ωB97M-V//PBE0-D3(BJ) gives gaseous CoCl2(OH2) a spin multiplicity 2S+1 of the electronic ground state of 4.

ωB97M-V//ωB97X-D3(BJ) gives gaseous HfCl(NH3)⁺ (cation of: amminechlorohafnium) (remark: spin-contaminated) a lowest-energy spin multiplicity of 1.

ωB97M-V//ωB97X-D3(BJ) gives gaseous ZrCl2(NMe2)⁻ (anion of: dichloro(dimethylamido)zirconium) a lowest-energy spin multiplicity of 1.

ωB97M-V//ωB97X-D3(BJ) predicts that gaseous SO2F⁺ (cation of: fluorodioxosulfur) has a lowest-energy spin multiplicity of 1.

ωB97M-V//PBE0-D3(BJ) gives gaseous CoCp(CO)(OH2) (remark: a ground state's spin is unsure) a spin multiplicity 2S+1 of the electronic ground state of 3.

ωB97M-V//PBE0-D3(BJ) predicts that gaseous IrHF2 has a spin multiplicity 2S+1 of the electronic ground state of 3.

ωB97M-V//ωB97X-D3(BJ) gives gaseous CH2CHO⁻ (anion of: vinoxy radical) a lowest-energy spin multiplicity of 1.

ωB97M-V//PBE0-D3(BJ) gives gaseous CoBr2 a spin multiplicity 2S+1 of the electronic ground state of 4.

ωB97M-V//ωB97X-D3(BJ) gives gaseous Te(SiH3)⁻ (anion of: (silyl)tellurium) a lowest-energy spin multiplicity of 1.

ωB97M-V//ωB97X-D3(BJ) predicts that gaseous CoCp(CNMe)⁺ (cation of: (cyclopentadienyl)(methyl isocyanide)cobalt) has a lowest-energy spin multiplicity of 4.

ωB97M-V//ωB97X-D3(BJ) gives gaseous SnH2(CF3)⁺ (cation of: dihydrido(trifluoromethyl)tin) a lowest-energy spin multiplicity of 1.

ωB97M-V//ωB97X-D3(BJ) gives gaseous ZrCpBr⁺ (cation of: bromo(cyclopentadienyl)zirconium) a lowest-energy spin multiplicity of 2.

ωB97M-V//ωB97X-D3(BJ) gives gaseous IrH(SiH3)Cl3 (remark: a ground state's spin is unsure; a species has a lower, rearranged form) a 2S+1 (ground state) of 1.

ωB97M-V//ωB97X-D3(BJ) gives gaseous RuH2⁻ (anion of: ruthenium dihydride) a lowest-energy spin multiplicity of 4.

ωB97M-V//ωB97X-D3(BJ) predicts that gaseous RuO2H (name: hydridodioxoruthenium) has a lowest-energy spin multiplicity of 2.

ωB97M-V//ωB97X-D3(BJ) predicts that gaseous Fe(OH)2 (name: dihydroxoiron) has a lowest-energy spin multiplicity of 5.

ωB97M-V//ωB97X-D3(BJ) gives gaseous IrH(acac)Cl (acac: acetylacetonate) a 2S+1 (ground state) of 1.

ωB97M-V//PBE0-D3(BJ) predicts that gaseous ReCp(C2H4)(CO)2 has a spin multiplicity 2S+1 of the electronic ground state of 1.

ωB97M-V//ωB97X-D3(BJ) gives gaseous Ir(SiH3)(CO)3 (name: tricarbonyl(silyl)iridium) a lowest-energy spin multiplicity of 1.

ωB97M-V//ωB97X-D3(BJ) gives gaseous MoHCl⁺ (rearranged, cation of: chlorohydridomolybdenum) a lowest-energy spin multiplicity of 6.

ωB97M-V//ωB97X-D3(BJ) predicts that gaseous Cu(NEtMe)⁺ (cation of: (ethylmethylamido)copper) has a lowest-energy spin multiplicity of 2.

ωB97M-V//PBE0-D3(BJ) predicts that gaseous CuI has a spin multiplicity 2S+1 of the electronic ground state of 1.

ωB97M-V//ωB97X-D3(BJ) gives gaseous Hf(OiPr) (name: isopropoxohafnium) a lowest-energy spin multiplicity of 2.

ωB97M-V//ωB97X-D3(BJ) gives gaseous WCl2⁺ (cation of: tungsten dichloride) a lowest-energy spin multiplicity of 4.

ωB97M-V//ωB97X-D3(BJ) predicts that gaseous PtO(OH)⁻ (anion of: hydroxooxoplatinum) has a lowest-energy spin multiplicity of 3.

ωB97M-V//ωB97X-D3(BJ) predicts that gaseous OsF (name: osmium monofluoride) has a lowest-energy spin multiplicity of 4.

ωB97M-V//PBE0-D3(BJ) predicts that gaseous B(OH)2 has a spin multiplicity 2S+1 of the electronic ground state of 2.

ωB97M-V//ωB97X-D3(BJ) predicts that gaseous PtI⁻ (anion of: platinum monoiodide) has a lowest-energy spin multiplicity of 1.

ωB97M-V//ωB97X-D3(BJ) gives gaseous SnCl2(NEtMe)⁺ (cation of: dichloro(ethylmethylamido)tin) (remark: the ion is at best metastable) a lowest-energy spin multiplicity of 1.

ωB97M-V//ωB97X-D3(BJ) predicts that gaseous AsBr2⁻ (anion of: arsenic dibromide) (remark: a ground state's spin is unsure) has a lowest-energy spin multiplicity of 1.

ωB97M-V//ωB97X-D3(BJ) predicts that gaseous ReCl3⁺ (cation of: rhenium trichloride) has a lowest-energy spin multiplicity of 4.

ωB97M-V//ωB97X-D3(BJ) gives gaseous Rh(CO)(NH3)⁺ (cation of: ammine(carbonyl)rhodium) (remark: a ground state's spin is unsure) a lowest-energy spin multiplicity of 3.